Simulation summary

r2SCAN+rVV10 gives AsSe (arsenic monoselenide) (No. 19) a formation energy per atom of 0.00 eV/atom. Experimentally, As4Se4 (monoclinic, P21/c) has a formation enthalpy of -154 kJ/mol (298.15 K). r2SCAN predicts that Ba2Mg(OH)6 (No. 14) has a formation energy per atom of -1.93 eV/atom. r2SCAN+U gives Ba3Fe2ZrO9 (No. 164) a formation energy per atom of -2.66 eV/atom. r2SCAN gives Mg3PdCu2 (No. 123) a formation energy per atom of -0.28 eV/atom.